Compound, Symmetry, System, Theory, Mean distance to the nearest neighbour [Å], Distance between the film's outermost nuclei [Å], Shortest distance between two atoms [Å]
BaYCo4P4, P4/mmm, "(101) surface, 7.0 Å film", PBEsol, 2.316, 6.294, 2.075